| Compound | Space group | System | Method | Remark | Result |
|---|---|---|---|---|---|
| HfNi4P2 | #136 | dilute solid solution of indium | r2SCAN | it replaces Hf; with a chemical potential of -2.46 eV for the replaced atom | heat of solution from its element 1.41 eV |
| ScB12 | #225 | dilute O-for-B substitution (O_B) | r2SCAN | with a chemical potential of -0.02 eV for the replaced atom | heat of solution from its element -0.20 eV |
| Cu3AsS4 | P-43m | dilute La solute | r2SCAN | it replaces As; with a chemical potential of -0.7 eV for the replaced atom | heat of solution from its element -5.15 eV |
| beta1-Cu3Al | #225 | dilute solid solution of zirconium | r2SCAN | it replaces Al; with a chemical potential of -0.61 eV for the replaced atom | heat of solution from its element 0.59 eV |
| MnP-type PdGe | #62 | dilute solid solution of arsenic | r2SCAN | it replaces Ge; with a chemical potential of -0.11 eV for the replaced atom | heat of solution from its element 0.17 eV |
| C54 TiSi2 | Fddd | dilute Te solute | r2SCAN | it replaces Si; with a chemical potential of 0.0 eV for the replaced atom | heat of solution from its element 1.25 eV |
| NiSi2 | #225 | dilute solid solution of lanthanum | r2SCAN | it replaces Si; with a chemical potential of -0.1 eV for the replaced atom | heat of solution from its element 2.88 eV |
| Cu6Sn5 | #15 | dilute solid solution of strontium | r2SCAN | it replaces Sn; with a chemical potential of 0.0 eV for the replaced atom | heat of solution from its element -0.27 eV |
| Mn23C6 | #225 | dilute solid solution of copper | r2SCAN | it replaces Mn; with a chemical potential of -0.07 eV for the replaced atom | heat of solution from its element -0.51 eV |
| Nb3GaC | Cmcm | dilute Bi solute | r2SCAN | it replaces Ga; with a chemical potential of -1.14 eV for the replaced atom | heat of solution from its element 1.04 eV |
| DyRu2Si2 | #139 | dilute B-for-Si substitution (B_Si) | r2SCAN | with a chemical potential of -1.92 eV for the replaced atom | heat of solution from its element -0.50 eV |
| RuO2 | #136 | dilute solid solution of gallium | r2SCAN | it replaces Ru; with a chemical potential of -1.38 eV for the replaced atom | heat of solution from its element -2.90 eV |
| B2 NiAl | Pm-3m | dilute Sn solute | r2SCAN | it replaces Al; with a chemical potential of -1.14 eV for the replaced atom | heat of solution from its element 0.62 eV |
| Ta | #229 | dilute solid solution of copper | r2SCAN | it replaces Ta | heat of solution from its element 0.74 eV; heat of solution at saturation 0.74 eV; change of volume -5.7 Å³ per solute atom; strongest binding with a neighbouring vacancy 0.50 eV |
| TiCuGe | #62 | dilute solid solution of arsenic | r2SCAN | it replaces Ge; with a chemical potential of -0.27 eV for the replaced atom | heat of solution from its element -0.59 eV |
| perovskite SrIrO3 | #62 | dilute solid solution of cobalt | r2SCAN | it replaces Ir; with a chemical potential of 0.0 eV for the replaced atom | heat of solution from its element -1.75 eV |